First-principles data

| compound | case | functional | remark | result |
|---|---|---|---|---|
| substitutional gallium (Ga_Si) near the interface in an amorphous SiO₂-on-InGaZnO₄ stack, both layers amorphous | 4-coordinated site (all O) in amorphous SiO₂, 5.7 Å away from interface 2 | TASK | one site in one model; a metastable level in HSE06; involves a charge at which the stack's own anions bond to each other; the same calculation in HSE06 missed its lab check | E(+1/0) − EV, with EV of amorphous InGaZnO₄ 0.23 eV |
| O interstitial near the amorphous HfO₂/amorphous InGaZnO₄ interface | interface 2, 0.8 Å into a-HfO₂, bonds to 1 Hf + 1 In + 1 O (q = 0) and to 3 Hf + 1 In (q = -2) | HISS | one site in one model; a metastable level in HSE06; not converged with the cell's size; the same calculation in HSE06 missed its lab check | E(-1/-2) − EV, with EV of amorphous InGaZnO₄ 2.44 eV |
| substitutional N on an O site with added H near the amorphous Al₂O₃/amorphous InGaZnO₄ interface | a-InGaZnO₄ side of interface 1, d = 6.5 Å | TASK | one site in one model; a metastable level in HSE06; the passivant doesn't stay bonded at the defect; includes a wider rearrangement of the stack; the same calculation in HSE06 missed its lab check | E(+3/+2) − EV, with EV of amorphous InGaZnO₄ 1.41 eV |